Calculations on ordered Cd0.5Zn0.5Te (R3m, No. 160) with r2SCAN shifted to the HSE06 gap + spin-orbit coupling yield an index of refraction at 589 nm for light polarized perpendicular to the c-axis of 3.00 and a real part of the refractive index for E ∥ c at 589 nm of 3.07.